Calculated properties

Ca2SbF in Pmmn, no. 59
functional: r2SCAN meta-GGA
calculated lowest direct band-gap energy E_dir: 1.257 eV

Rb2HfCl2I4 in C2/m, no. 12, uniaxial strain ∥ [100]: -0.5%
functional: vdW-DF-cx
calculated lowest direct band-gap energy E_dir: 2.267 eV

Sr2ZnO3 (strontium zinc oxide) in Pnma, no. 62, biaxially strained by +2% in the (100) plane, cell otherwise fixed
functional: PBE0
calculated lowest direct band-gap energy E_dir: 4.779 eV

GaClBrI in P2_1/m, no. 11
functional: DD-RSH-CAM+SOC
calculated lowest direct band-gap energy E_dir: 5.778 eV

MgBe2Zn2Se5 (magnesium beryllium zinc selenide) in R3m, no. 160
functional: DD-r2SCANH
calculated lowest direct band-gap energy E_dir: 3.688 eV

CaO2 in Immm
functional: HSEsol
calculated lowest direct band-gap energy E_dir: 4.457 eV

CdO in Fm-3m, +1.6% biaxial strain in the (001) plane
functional: HSE06 hybrid DFT
remark: doubtful
calculated lowest direct band-gap energy E_dir: 2.137 eV
observed: unstrained CdO (Fm-3m): smallest direct gap = 2.2 eV

PbMg3SeTe3 in P3m1, no. 156, constrained to the HgMg3SeTe3 lattice
functional: GLLB-SC
calculated lowest direct band-gap energy E_dir: 2.815 eV